When ZrAl3 (zirconium trialuminide) (space group C2/m) is calculated with LDA, the density of states N(E) averaged over approximately EF ± 0.4 eV is 0.262 states/eV per atom.

We ran HSE on a sheet of Nb3ReSe8 and found that its density of states N(E) averaged over approximately EF ± 0.4 eV is 0.116 states/eV per atom and its highest spin moment of any atom is 0.443 μ_B.

We ran HSE on potassium incorporated on the barium sublattice in BaMgAu (space group P-6m2) (1 in every 8 substituted) and found that its density of states N(E) averaged over approximately EF ± 0.4 eV is 0.610 states/eV per atom.

When NiGe (nickel monogermanide) (space group P213) is calculated with rSCAN, the density of states N(E) averaged over approximately EF ± 0.4 eV is 0.445 states/eV per atom.

When MgNi6Ga8 (space group R-3) is calculated with r²SCAN+rVV10, the density of states N(E) averaged over approximately EF ± 0.4 eV is 0.314 states/eV per atom.

We ran HSE on Pb substituting for In (6-fold site) in NiIn3 (space group P42/mnm) (1 in 24) and found that its density of states N(E) averaged over approximately EF ± 0.4 eV is 0.381 states/eV per atom.

When a neutral selenium-site vacancy (site 3 of 3) in NbW3S2Se6 (space group Imm2) (24 atoms per supercell) is calculated with BEEF-vdW, the density of states N(E) averaged over approximately EF ± 0.4 eV is 0.409 states/eV per atom.

We ran LDA on Hf substituting for V in Nb6VAl (space group Pm-3) (1 in 4) and found that its density of states N(E) averaged over approximately EF ± 0.4 eV is 1.077 states/eV per atom.

When vanadium incorporated on the manganese sublattice (site 2 of 4) in Mn13Si3 (space group Pm-3m) (1 in every 26 substituted) is calculated with GGA-PBEsol (remark: doubtful), the density of states N(E) averaged over approximately EF ± 0.4 eV is 1.025 states/eV per atom, the spin polarisation of the electronic states near the Fermi level is 41.46 %, the total spin moment per cell is 9.232 μ_B and the highest spin moment of any atom is 2.099 μ_B.

When a neutral gold-site vacancy (next to 11 Au, 1 Ba and 1 Zn) in BaAu11Zn (space group P-1) (26 atoms per supercell) is calculated with r²SCAN, the density of states N(E) averaged over approximately EF ± 0.4 eV is 0.263 states/eV per atom.

We ran MS-PBEl on neutral interstitial oxygen in MgLa2Y (space group I-4m2) (36 atoms per supercell) and found that its density of states N(E) averaged over approximately EF ± 0.4 eV is 1.321 states/eV per atom.

We ran r²SCAN+SOC on In substituting for Sn (next to 3 Ge and 1 Sn) in Sn3Ge3Si2 (space group Pm) (1 in 12) and found that its density of states N(E) averaged over approximately EF ± 0.4 eV is 0.129 states/eV per atom.

When arsenic incorporated on the selenium sublattice (next to 1 Cu, 2 Mn and 1 Rh) in CuMnRhSe4 (space group Imma) (1 in every 16 substituted) is calculated with GGA-PBEsol (remark: not the ground state), the density of states N(E) averaged over approximately EF ± 0.4 eV is 0.458 states/eV per atom, the spin polarisation of the electronic states near the Fermi level is -7.57 %, the total spin moment per cell is 10.96 μ_B and the highest spin moment of any atom is 2.783 μ_B.

We ran GGA-PBEsol on a neutral Zn vacancy (4-fold site) in Sr2Pd4Zn3Al (space group P-4m2) (30-atom cell) and found that its density of states N(E) averaged over approximately EF ± 0.4 eV is 0.370 states/eV per atom.

When Ti6C3N2 (space group C2/m) is calculated with SG4, the density of states N(E) averaged over approximately EF ± 0.4 eV is 0.356 states/eV per atom.

We ran BEEF-vdW on Sc3Pt2Sn3 (space group P31m) and found that its density of states N(E) averaged over approximately EF ± 0.4 eV is 0.481 states/eV per atom.

When Y6Ge2SnSe3 (space group P-1) is calculated with r²SCAN, the density of states N(E) averaged over approximately EF ± 0.4 eV is 0.221 states/eV per atom.

When a neutral cobalt-site vacancy (site 1 of 2) in Mn4RhCo3 (space group I4/mmm) (32 atoms per supercell) is calculated with GGA-PBEsol, the density of states N(E) averaged over approximately EF ± 0.4 eV is 0.903 states/eV per atom, the spin polarisation of the electronic states near the Fermi level is 57.89 %, the total spin moment per cell is 64.38 μ_B and the highest spin moment of any atom is 2.967 μ_B.

We ran HSE on a neutral calcium-site vacancy (site 2 of 2) in SrCa2YPt (space group P4/mmm) (30 atoms per supercell) and found that its density of states N(E) averaged over approximately EF ± 0.4 eV is 0.702 states/eV per atom.

When neutral interstitial nitrogen in Pt3In (space group C2/m) (32 atoms per supercell) is calculated with GGA-PBEsol (remark: doubtful: it relaxed to a cell whose proportions differ from the given one's by over 8%), the density of states N(E) averaged over approximately EF ± 0.4 eV is 0.584 states/eV per atom.

When Sc6RhAs2 (space group P31m) is calculated with AM05, the density of states N(E) averaged over approximately EF ± 0.4 eV is 1.176 states/eV per atom.

We ran HSE on iridium incorporated on the cobalt sublattice (next to 8 Si) in MoCo3Si5 (space group I-4m2) (1 in every 12 substituted) and found that its density of states N(E) averaged over approximately EF ± 0.4 eV is 0.181 states/eV per atom.

We ran r²SCAN on CuAuIn4 (space group I422) and found that its density of states N(E) averaged over approximately EF ± 0.4 eV is 0.330 states/eV per atom.

When Mo3As (space group Pm-3n) is calculated with LDA, the density of states N(E) averaged over approximately EF ± 0.4 eV is 0.645 states/eV per atom.